DFT results

Compound; Space group; Theory; Result
Cu2AuVSe4; P-42m, no. 111; DFT-r2SCAN; "crystallographic density Dx 6.13 g/cm3; ΔE vs. competing phases 32 meV atom⁻¹; cohesive energy of the solid 3.73 eV atom⁻¹"
PICl6; P-42_1m, no. 113; r2SCAN+D4; "electric field gradient Vzz at the I site 178.37 10²¹ V/m²; EFG asymmetry parameter η at I 0.00; frequency of the upper ¹²⁷I NQR line 890.2 MHz"